Q: What does RPA@r2SCAN give for VRuCo2 in P4/mmm?
A: The formation energy is -0.09 eV per atom.

Q: What does DFT-LDA give for t-selenium (-3% biaxial strain in the (0001) plane) (remark: doubtful: it relaxed to a cell whose proportions differ from the given one's by over 8%)?
A: The computed band gap is 0.00 eV.
Measurements on unstrained Se (P3121) find a band gap of 1.79 eV.

Task: estimate the DFT (PBEsol) result for Y2Mn2CSi2 in C2/m (at 1.5 GPa).
Answer: net magnetic moment 0.13 μB per atom

Q: What does PBEsol+DMFT give for BaNiZnF6 in P312?
A: The largest lasting moment of a d shell in the paramagnet is 1.933 μB and the largest instantaneous moment of a d shell is 1.949 μB.